H-terminated Si(100)-(2×1), one H per dimer atom, etch step I(g) → I (on its neighbour Si), with the surface's Si-Si (the named bond) parted, and Si-H formed (the first reaction of I• near the Si-Si dimer bond of (*Si)2(*SiH)SiI), lateral cell area of 1.18 nm² by r²SCAN+rVV10 (remark: this method missed its lab check on barriers; a barrierless path may exist; another bond may react more easily; semilocal DFT tends to lower or remove radicals' barriers; the etchant has already bound at the start; the saddle may be that of another motion; without the halogen atom's spin-orbit coupling) => transition state energy with respect to the separated reactants -0.54 eV
organosilicate glass (SiCOH) with CH2 as a quarter of its bridges (modelled as Si32C16O48H32), reaction Si-C + HBr → Si-Br + H-C of one molecule with one Si-C bond, lowest found in a search over such bonds by r²SCAN on r²SCAN+rVV10 geometries (remark: barely checked against measurements; the glass is a bond-switching model; probably about 0.2 eV too low, to judge by coupled cluster on molecules) => TS energy (relative to the isolated molecule and bare glass) 1.17 eV
amorphous Al3O3N, reaction Al-N + H2 → Al-H + H-N of one molecule with one Al-N bond, lowest found in a search over such bonds by r²SCAN on r²SCAN+rVV10 geometries (remark: barely checked against measurements; a learned potential made the glass; probably about 0.2 eV too low, to judge by coupled cluster on molecules; the search is unsure in glasses with a metal) => TS energy (relative to the isolated molecule and bare glass) 1.34 eV
α-cristobalite SiO2(101) with 4.9 single silanols per nm², reaction Ga-O-H* + Ti(OMe)4 → Ga-O-Ti(OMe)3* + MeOH (next cycle's ligand exchange; following O-H* + GaMe3 → O-GaMe2* + CH4 and then O-GaMe2* + H2O → O-GaMe(OH)* + CH4 and then O-GaMe(OH)* + H2O → O-Ga(OH)2* + CH4; the grafted Ga is bonded to one O and one OH of the surface), 1.63 nm² cell by HSE06-D3(BJ)//r²SCAN+rVV10 with a ωB97M-V cluster correction (remark: r2SCAN+rVV10 missed its lab check on barriers; the reference surface relaxed to a lower form; the starting fragment isn't quite the equation's) => TS energy relative to isolated reactants -1.18 eV, E_a,rev (from adsorbed products) 0.18 eV
ZnSnO3 with an amorphous structure, reaction Zn-O + H2O → Zn-OH + H-O of one molecule with one Zn-O bond, at one 2.01 Å bond chosen for a low-lying TS, where the attacked Zn has 4 O neighbors and the leaving O has 2 Sn and 1 Zn, at 98° and 132° to the bond by r²SCAN on r²SCAN+rVV10 geometries (remark: barely checked against measurements; a learned potential made the glass; other bonds change too; probably about 0.2 eV too low, to judge by coupled cluster on molecules; the search is unsure in glasses with a metal; includes a lasting rearrangement of the glass) => TS energy (relative to the isolated molecule and bare glass) 0.20 eV
Si4O5N2 with an amorphous structure, reaction Si-N + H2 → Si-H + H-N of one molecule with one Si-N bond, cleavage of one typical 1.74 Å bond between the attacked Si (bonded to 2 O, 2 N) and N (bonded to 3 Si, at 115° and 126° to the cleaved bond) by PBE0-D3(BJ) on r²SCAN+rVV10 geometries (remark: barely checked against measurements; a learned potential made the glass; probably about 0.2 eV too low, to judge by coupled cluster on molecules; the highest of 3 saddles) => TS energy (relative to the isolated molecule and bare glass) 2.65 eV, barrier height from the molecule's lowest-energy configuration adjacent to the bond 2.65 eV
GeSe with an amorphous structure, reaction Ge-Ge + NH3 → Ge-NH2 + H-Ge of one molecule with one Ge-Ge bond, at one 2.5 Å bond picked for a low transition state and for a low product, with the attacked Ge bonded to 3 Se and 1 Ge, and the leaving Ge to 4 Ge at angles of 82°, 107° and 112° to the bond by rev-vdW-DF2 on r²SCAN+rVV10 geometries (remark: barely checked against measurements; a learned potential made the glass; probably about 0.2 eV too low, to judge by coupled cluster on molecules) => TS energy (relative to the isolated molecule and bare glass) 1.17 eV, barrier height from the molecule's lowest-energy configuration adjacent to the bond 1.11 eV
SrTiO3 with an amorphous structure, reaction Ti-O + H2 → Ti-H + H-O of one molecule with one Ti-O bond, averaged over 3 representative bonds by PBE0-D3(BJ) on r²SCAN+rVV10 geometries (remark: barely checked against measurements; a learned potential made the glass; probably about 0.2 eV too low, to judge by coupled cluster on molecules; the search is unsure in glasses with a metal; reducing the cations instead may be far more favourable; at some sites the attacked bond doesn't fully break) => TS energy (relative to the isolated molecule and bare glass) 1.66 eV